Computed values

1. In-Zn-O in the amorphous phase (In:Zn at. ratio 1:2), O atom (bonded to 1 In and 3 Zn; 3.44 Å from the defect) at an O vacancy holding two H (charge +2; as one H on metal and a hydroxyl; the missing O was bonded to 2 In and 2 Zn; nearest metals Zn at 1.9 Å, In at 2.0 Å, In at 2.3 Å, Zn at 3.0 Å and Zn at 3.5 Å): r2SCAN (remark: not checked against measurements; a learned potential made the glass; without the cell's charged background, about 0.2 eV higher per unit of positive charge; with the core hole its sign may differ) initial-state oxygen 1s core-electron binding energy minus its mean value in the film without defects -0.14 eV, initial-state O 1s core-level binding energy shift relative to the same atom in the defect-free structure 0.02 eV
2. Cl-modified Ru(0001) (1.3 Cl nm⁻² added to the bare surface), recoil ejection of Cl from the surface, 4.048 eV primary knock-on atom Cl in the topmost position, 3 Cl–Ru bonds to the slab, directed along the normal toward vacuum, 0.76 nm² cell, 0 K, one simulation: r²SCAN molecular dynamics maximum restoring force on the Cl atom 2.05 eV/Å, vertical distance risen by Cl at the point of strongest force 0.67 Å, ejection angle from the surface normal as the Cl clears the surface 0 degrees, kinetic energy of Cl parallel to the surface at the moment of escape 0.00 eV, slab kinetic energy as the Cl atom clears the surface 0.03 eV, largest slab-atom displacement at the moment the ejected Cl comes clear 0.07 Å
3. 4H-carborundum, silicon self-interstitial, N↑ − N↓ equivalent to 1 μB at q = -1 and 0 μB at q = -2: HSE06 (remark: one charge is never the lowest (negative U)) (-1/-2) charge transition level above the VBM 2.88 eV, (-1/-2) charge transition level below the CBM 0.26 eV
4. R-type MoSe2 homobilayer switching from AbA BcB to AbA CaC stacking by interlayer sliding, ε_biaxial = +4%, registry given bottom first, anions in caps: rev-vdW-DF2 (remark: not checked against measurements; sensitive to the choice of valence shells) shear domain-wall energy per unit length in the FK model 0.858 eV/nm, line energy of a tensile domain wall in the Frenkel-Kontorova model 1.383 eV/nm, Frenkel–Kontorova soliton width for a tensile wall 5.05 nm
5. dried amorphous SiO2, with strained, exposed Si and 1.4 free OH per nm², Cl atom (bonded to Si of the surface) of reacted AlCl3 (split into AlCl2 (on O) and Cl (on Si)), coverage 0.69 per nm²: PBEsol ΔSCF on r²SCAN+rVV10 geometries (remark: not checked against measurements; one small patch, and a learned potential made the glass; the surface is metastable, as it has a lower form; other products may be lower) Cl 2p3/2 core-level shift (CLS) from the line of Cl bound to Al in gas-phase AlCl3 -0.69 eV
6. interstitial O2 in amorphous Ga-Zn-O (Ga:Zn = 1:5), void-adjacent site where it sits as triplet O2 in charge state 0, one O not bonded to any metal, the other bonded to Zn at 2.38 Å: HSE06 (relaxed in HSE06) (remark: a learned potential made the glass; not checked against measurements, and a related check on crystals missed; one site in one model) (0/-1) charge transition level below the CBM 1.24 eV
7. monoclinic zirconium(IV) oxide (P21/c, no. 14), tellurium substituting for oxygen, O sublattice position coordinated by 3 Zr atoms, mean separation 2.09 Å, total spin magnetization 1 μB (charge state +1), 0 μB (charge state 0): r²SCAN + one-dimensional multiphonon theory with HSE06 coupling (remark: it has rearranged away from the named sites; one charge is never the lowest (negative U); the host also self-traps holes; from an extrapolated curve; depends on where the coupling is taken; such values missed their lab check badly, and real capture can be far faster) direct MPE hole capture cross section at room temperature (initial charge 0) 3.4e-19 cm²
8. Li4Sr3Sb4 (Immm), r2SCAN structure, axes a < b < c: PBEsol (remark: without dispersion, so weakly bound layers or chains may lie too far apart) ballistic-limit conductance per cross-sectional area, current crossing the (111) plane 0.0959 ×10¹⁵ S/m²
9. interstitial O in a non-crystalline In-Ga-Zn mixed oxide (In:Ga:Zn = 5:1:3 by moles of metal), at a site where it rests at charge 0 as a peroxide ion, with O bonded to In at 2.17 Å, In at 2.21 Å, and O bonded to Zn at 2.00 Å, Zn at 2.07 Å, Zn at 2.19 Å: HSE06 (remark: a learned potential made the glass; not checked against measurements, and a related check on crystals missed; a single hole may be bound too weakly; one site in one model) (0/-1) charge transition level below the CBM 0.82 eV, (-1/-2) charge transition level below the CBM 1.02 eV, (0/-1) charge transition level above the VBM 1.29 eV, (-1/-2) charge transition level above the VBM 1.09 eV
10. gas-phase dissociative ionization e⁻ + PH2(OMe) → PH(OMe) + H⁺ + 2 e⁻: CCSD(T)//ωB97X-D3(BJ) (remark: not checked against measurements) thermodynamic threshold energy at 0 K 16.90 eV
11. Ta_i in amorphous TiN, geometry-optimized from the largest cavities, site average: r2SCAN (remark: a learned potential made the glass) Q_B(Ta), relaxed site 1.59 e, V_Bader(Ta) at the energy minimum 12.9 Å^3, μ(Ta) at the equilibrium site 0.0 Bohr magnetons, d_min(Ta–X) at rest, X = any neighbouring atom 2.04 Å
12. gas-phase reaction ScCl2I → ScCl2 + I: a collision-limit estimate on r²SCAN-D4//PBE0-D3(BJ) (remark: not checked against measurements) log10 k_∞ (s⁻¹), upper bound, 200 °C -22.8, log10 k_∞ (s⁻¹), upper bound, 300 °C -15.9, log10 k_∞ (s⁻¹), upper bound, 400 °C -11.1
13. CNH2(ads) → CNH(ads) + H(ads) on Si-terminated tetragonal MoSi2(112): rev-vdW-DF2 (remark: not checked against measurements) reaction energy with each species adsorbed separately -0.15 eV
14. amorphous In-Ga-Zn-O (In:Ga:Zn = 1:3:2), O atom (neighbours Ga at 1.81 Å (which has 4 O), Ga at 1.82 Å (3 O); 3.04 Å from the defect) at an O vacancy holding one H (charge 0; as H on metal; the missing O was bonded to 1 Ga and 3 Zn; nearest metals Zn at 1.4 Å, Ga at 1.8 Å, Ga at 3.2 Å, Zn at 3.4 Å and Ga at 3.6 Å): HSE06 on r²SCAN geometries (remark: not checked against measurements; a learned potential made the glass; this form is never the stable one in HSE06) oxygen-17 isotropic hyperfine coupling (HFC) -11.7 MHz, oxygen-17 principal hyperfine parameter A of smallest magnitude -1.5 MHz, intermediate-magnitude principal component of the oxygen-17 hyperfine interaction -2.0 MHz, largest-magnitude principal value of the ¹⁷O hyperfine tensor -31.8 MHz
15. clean Mo(110) surface, N atom (bonded to 2 N, and to Mo of the surface) of intact adsorbed benzotriazole, coverage 0.89 × 10¹⁴ cm⁻²: r²SCAN ΔSCF on r²SCAN+rVV10 geometries (remark: its lab check passed, but had no case like this) E_B(N 1s) (E_F = 0, calibrated to one experimental line) 399.10 eV
16. TaBr2* + NH* formation from Ta(NH)Br2* on the (10-11) plane of ε-TaN with a terminating N layer: optB88-vdW//rev-vdW-DF2 (remark: this method puts whole depositions too far uphill) reaction energy with each species adsorbed separately 0.56 eV
17. BCl3 adsorbed on Ge(100)-(2×1), with one Cl on each dimer atom, coverage 0.78 per nm², intact: r²SCAN+rVV10 (remark: not checked against measurements) E_slab+ads − E_slab − E_ads,free -0.25 eV
18. Er-doped wurtzite GaN with Er on 16.7% of cation sites, 0 GPa, one Ga40Er8N48 quasirandom supercell, spatially uniform +P to −P switching through P6_3/mmc: r²SCAN+rVV10 (remark: 4f levels left out) volume per cation site (TS) 23.84 Å^3, ratio of lattice constants c/a at the transition state 1.384, calculated band gap (at the transition state) 1.57 eV
19. gas-phase reaction GeMe3(OMe) → GeHMe3 + HCHO: transition-state theory on r²SCAN-D4//PBE0-D3(BJ) (remark: not checked against measurements) log10 of the HPL rate constant k∞ in s⁻¹ at 200 °C -15.2, log10 of the HPL rate constant k∞ in s⁻¹ at 300 °C -10.3, log10 of the HPL rate constant k∞ in s⁻¹ at 400 °C -6.8
20. BH3/hydroxylated m-HfO2(-111), OH density 2.3 nm⁻² terminal and 2.3 nm⁻² bridging, molecular adsorption, coverage 0.76 nm⁻²: RPBE-D3//r²SCAN+rVV10 (remark: not checked against measurements) adsorption energy per half B2H6 molecule consumed, free B2H6 as reference -0.70 eV
21. Σ13 (31-40)[0001] symmetric tilt grain boundary in hcp Hf: r2SCAN (remark: not checked against measurements; may depend on the cell's size; the boundary is a wide layer) work of decohesion to relaxed, pristine free surfaces 3.33 J/m2
22. H-covered Al(111) at a coverage of 21.8 H atoms/nm², starting from the clean surface, surface unit cell of 0.83 nm²: r²SCAN+rVV10 (remark: a rebuilt layer, which a real surface needn't reach) average Bader charge, before surface modification, on surface Al atoms that receive 1 added H 0.01 e, mean atoms-in-molecules (AIM) Bader charge after the modification for surface Al having 1 added H in its coordination shell 0.44 e, initial mean bond distance to back-bonded Al neighbors, intact bonds, for surface Al that takes up 1 added H 2.834 Å, d_bb(Al–Al), mean over intact back bonds, after modification, surface Al bonded to 1 added H 2.828 Å
23. rutile cell of 8 TiO2 formula units in which tin replaces 1 of the titanium atoms, pseudomorphic (110) film on RuO2, Cm symmetry, referred to the ideal rutile axes with a ≤ b: PBEsol (remark: not checked against measurements; functionals disagree on whether it's polar; the cell is polar, so this may be a frozen ferroelectric's response; undoped rutile TiO2 comes out much too soft; includes local shifts around the defects) ionic dipole moment per unit volume from formal charges 2.9 μC/cm2
24. AlN(10-10) surface terminated by one NH2 per top-layer Al and one H per top-layer N, reaction N-AlMeCl* + NH3 → N-AlCl(NH2)* + CH4 (co-reactant's ligand exchange; following N-H* + AlMe2Cl → N-AlMeCl* + CH4; the grafted Al is bonded to one N and one NH2 of the surface), surface cell area 0.93 nm²: transition-state theory on HSE06-D3(BJ)//r²SCAN+rVV10 (remark: r2SCAN+rVV10 missed its lab check on barriers) log10 of the reaction rate per free site in s⁻¹ from the gas at 1 Torr and 100 °C -13.3, log10 of the reaction rate per free site in s⁻¹ from the gas at 1 Torr and 200 °C -9.9, log10 of the reaction rate per free site in s⁻¹ from the gas at 1 Torr and 300 °C -7.7, log10 of the reaction rate per free site in s⁻¹ from the gas at 1 Torr and 400 °C -6.1, log10 of the surface reaction rate constant in s⁻¹, starting from the adsorbed state, at 100 °C -7.7, log10 of the surface reaction rate constant in s⁻¹, starting from the adsorbed state, at 200 °C -3.3
25. CH3CH2CH2 adsorbate on the Si termination of TiSi(210) (axis convention b < c < a): optB88-vdW//rev-vdW-DF2 (remark: the same calculation in rev-vdW-DF2 missed its lab check) formation energy relative to CH4(g) and H2(g) 1.59 eV
26. organosilicate glass (SiCOH) with one methyl group to three Si (modelled as Si30C10O55H30), reaction Si-CH3 + HF → Si-F + CH4 of one molecule with one Si-CH3 bond, at the bond with the lowest transition state found: rev-vdW-DF2 on r²SCAN+rVV10 geometries (remark: barely checked against measurements; the glass is a bond-switching model; probably about 0.2 eV too low, to judge by coupled cluster on molecules) transition-state energy above the molecule's lowest state beside the bond 1.64 eV
27. the gas-phase reaction SiMe3Cl → SiMe3 + Cl: CCSD(T)//PBE0-D3(BJ) bond dissociation enthalpy (BDE) at 298 K 486.7 kJ mol⁻¹
28. clean (101) facet of anatase-phase TiO2, ordered monolayer of the phosphonic acid C11H25O4P (R-PO(OH)2 → RPO3H* + H*, R = 11-hydroxyundecyl, H* on a surface anion), packing density 3.45 molecules/nm², 2 per supercell: optB88-vdW on rev-vdW-DF2 geometries (remark: this kind of calculation missed its lab check; such changes were mostly too negative) surface-dipole contribution to the work function change on coating (vacuum-level step, no band bending) -1.66 eV
29. rutile TiO2 supercell (8 formula units) with 4 Sc and 4 Sb substituting for Ti atoms, lowest arrangement found, stress-free, space group Cmmm: PBEsol (remark: not checked against measurements) ω_min of the optical phonons at Γ (24-atom cell, nonanalytic term excluded) 98 cm-1, highest optic-mode wavenumber at the Brillouin-zone centre (cell of 24 atoms, LO–TO splitting omitted) 745 cm-1
30. zinc-blende GaAs (F-43m), vacancy of Ga, net spin 3 μB at charge 0 and 2 μB at charge -1: DD-r²SCAN (remark: the spin is unsure) (0/-1) charge transition level above the VBM 0.23 eV, (0/-1) charge transition level below the CBM 1.12 eV
31. H interstitial in amorphous In-Ga-O (In:Ga = 3:1), electron chemical potential at the CBM, ½H2 as the reservoir: HSE06 (remark: a learned potential made the glass; the activation energy is too high, to judge by measurements) sample-to-sample σ of the lowest-site formation energy plus long-range migration barrier, q = +1 0.09 eV
32. tetragonal Nb4N3 (I4/mmm, no. 139), copper diffusion by exchange with a vacancy, Nb-site substitutional–vacancy pair, vacancy also on the Nb site: optB86b-vdW on r²SCAN geometries (remark: not checked against measurements; activation energies built on it missed their lab check) in-plane migration barrier, (001) plane 3.38 eV, upper limit on the migration energy for diffusion in all three dimensions 3.78 eV, highest saddle-point energy for solute jumps, relative to the most stable solute–vacancy pair 0.87 eV